compound	space group	case	functional	remark	result	expt.
Al<sub>2</sub>In<sub>2</sub>N<sub>3</sub>As	Cmm2	at 1.5 GPa	r2SCAN	-	lowest zone-centre optic mode frequency (negative when imaginary) 90.97 cm-1	-
Zr<sub>2</sub>HfSiC<sub>4</sub>	P3m1	+1.5% biaxial strain in the (11-20) plane	r2SCAN	-	lowest zone-centre optic mode frequency (negative when imaginary) 49.69 cm-1	-
Ir2NiGa	P4/mmm	-	r2SCAN	-	lowest zone-centre optic mode frequency (negative when imaginary) 73.07 cm-1	-
LiHTe	Ama2	-	PET-OMAD-S (machine-learned potential)	doubtful: it relaxed to a cell whose proportions differ from the given one's by over 8%	lowest zone-centre optic mode frequency (negative when imaginary) 50.99 cm-1	-
LaHg3Al	I4mm	+1% biaxial strain in the (001) plane	r2SCAN	-	lowest zone-centre optic mode frequency (negative when imaginary) 30.34 cm-1	-
AuPd<sub>6</sub>Pt	Fm-3m	-	PBEsol	-	lowest zone-centre optic mode frequency (negative when imaginary) 88.32 cm-1; electron-phonon coupling strength λ 0.294; electron mean free path at 300 K 7.857 nm	-
AlPtRhMg	F-43m	-	PET-OMat-S (machine-learned potential)	-	lowest zone-centre optic mode frequency (negative when imaginary) 144.5 cm-1	-
IrLiCs<sub>2</sub>Cl<sub>6</sub>	P-3m1	-	r2SCAN	-	lowest zone-centre optic mode frequency (negative when imaginary) 41.89 cm-1; average ε<sub>∞</sub> 2.996; direction-averaged n(0) 1.731; optical birefringence (extraordinary minus ordinary) 0.011	-
Sn<sub>4</sub>NiMn<sub>3</sub>Lu<sub>2</sub>	C222	on the lattice of Lu2Mn3NiGe4	MACE-MPA-0 (machine-learned potential)	-	lowest zone-centre optic mode frequency (negative when imaginary) -76.92 cm-1	-
full-Heusler MnRh2Sb	Fm-3m	-	HSE06	-	lowest zone-centre optic mode frequency (negative when imaginary) 170.8 cm-1	-
VCsOBrCl<sub>3</sub>	P1	-	PET-OMAD-S (machine-learned potential)	-	lowest zone-centre optic mode frequency (negative when imaginary) 42.31 cm-1	-
FeB	Cmcm	-	PBEsol	-	lowest zone-centre optic mode frequency (negative when imaginary) 232.9 cm-1	-
Sn<sub>4</sub>AuIr	P4/mmm	-	HSE06	-	lowest zone-centre optic mode frequency (negative when imaginary) 62.93 cm-1	-
Bi<sub>2</sub>O<sub>2</sub>Se	I4/mmm	-	PET-OMat-S (machine-learned potential)	-	lowest zone-centre optic mode frequency (negative when imaginary) 28.84 cm-1	-
AlIn<sub>3</sub>Sc<sub>3</sub>N<sub>7</sub>	R3m	-	r2SCAN	-	lowest zone-centre optic mode frequency (negative when imaginary) 68.54 cm-1; average ε<sub>∞</sub> 8.220; direction-averaged n(0) 2.867	-
WC-type ZrSe	P-6m2	-	BEEF-vdW	-	lowest zone-centre optic mode frequency (negative when imaginary) 222.4 cm-1	-
SnSrK<sub>2</sub>Te<sub>4</sub>	I-42m	-0.75% uniaxial strain along [100]	r2SCAN	-	lowest zone-centre optic mode frequency (negative when imaginary) 50.51 cm-1	-
PbIrZrLi	F-43m	-	PBEsol	-	lowest zone-centre optic mode frequency (negative when imaginary) 135.2 cm-1; average lattice thermal conductivity at 300 K 7.416 W/m-K; Tr(κ<sub>L</sub>)/3 at 300 K with zero isotopic mass variance 7.503 W/m-K; average ε<sub>∞</sub> 18.89; direction-averaged n(0) 4.347; optical birefringence (extraordinary minus ordinary) 0.000	-
CuAu<sub>2</sub>Mg<sub>3</sub>	Cmmm	on the lattice of Mg3Ir2Cu	HSE06	-	lowest zone-centre optic mode frequency (negative when imaginary) 58.39 cm-1	-
t-VLaO<sub>4</sub>	-	-	PBEsol	-	lowest zone-centre optic mode frequency (negative when imaginary) 82.39 cm-1	-
GaCd<sub>2</sub>PN<sub>4</sub>	Pmn2<sub>1</sub>	on the lattice of Cd2InPN4	PBEsol	-	lowest zone-centre optic mode frequency (negative when imaginary) 78.08 cm-1	-
SnAlAgSc	Pmmm	-	HSE06	-	lowest zone-centre optic mode frequency (negative when imaginary) 64.69 cm-1	-
Au2CsK2P2Rb	Pm	(001) in-plane biaxial strain of -1%	PET-MAD-S 1.6 (machine-learned potential)	-	lowest zone-centre optic mode frequency (negative when imaginary) 47.52 cm-1	-
CdAg<sub>2</sub>S<sub>4</sub>	I4<sub>1</sub>/a	-	r2SCAN	-	lowest zone-centre optic mode frequency (negative when imaginary) 37.26 cm-1	-
MgHg3Te4	P3m1	-	PBEsol	-	lowest zone-centre optic mode frequency (negative when imaginary) 17.99 cm-1	-
InAgMg<sub>2</sub>Se<sub>4</sub>	I-42m	+1.5% biaxial strain in the (100) plane, other dimensions held	r2SCAN	-	lowest zone-centre optic mode frequency (negative when imaginary) 49.07 cm-1; average ε<sub>∞</sub> 5.593; direction-averaged n(0) 2.365	-
LiCaSr	P4/nmm	-	HSE06	-	lowest zone-centre optic mode frequency (negative when imaginary) 62.09 cm-1	-
Ta7Mo	Cmmm	-2.4% biaxial strain in the (010) plane	EAM (force field)	-	lowest zone-centre optic mode frequency (negative when imaginary) 81.50 cm-1	-
MgO<sub>2</sub>	Immm	-	r2SCAN	-	lowest zone-centre optic mode frequency (negative when imaginary) 220.5 cm-1; average ε<sub>∞</sub> 2.904; direction-averaged n(0) 1.704	-
GaNi<sub>2</sub>Sb	P-6m2	-	PBEsol	-	lowest zone-centre optic mode frequency (negative when imaginary) 150.7 cm-1; phonon-limited basal-plane resistivity at 300 K 6.765 μΩ-cm; phonon-induced electrical resistivity in the c direction at 300 K 17.29 μΩ-cm; electron-phonon coupling strength λ 0.323; electron mean free path at 300 K 10.52 nm	-
AlCuIrZr	F-43m	-	HSE12s	-	lowest zone-centre optic mode frequency (negative when imaginary) 89.48 cm-1	-
rhombohedral TiBaO<sub>3</sub>	R3m	+0.75% uniaxial strain along [11-20]	PBEsol	-	lowest zone-centre optic mode frequency (negative when imaginary) 137.4 cm-1; average ε<sub>∞</sub> 5.989; direction-averaged n(0) 2.447	unstrained TiBaO3 (P4mm): electronic permittivity 5.76 (approximate, square of visible refractive index 2.4), refractive index 2.49 (at 514 nm)